DFT results

According to r²SCAN+rVV10, K2PtCl6-type cesium hexachlorotechnetate(IV) has a mean Tc spin magnetic moment including the spin polarization it induces of 3 μ_B.